Computed values

HSE06 ΔSCF on r²SCAN+rVV10 geometries predicts that an Al atom (bonded to 2 C and Cl, and to 3 O of the surface) of intact adsorbed AlMe2Cl on clean α-Al<sub>2</sub>O<sub>3</sub>(0001) (coverage 0.73 per nm²) (remark: its lab check passed, but had no case like this; its calibration, in a metal, may not carry over) has a binding energy E<sub>b</sub> of the aluminum 2p3/2 level with respect to the vacuum level of the surface without adsorbates (calibrated to one measured line) of 80.01 eV.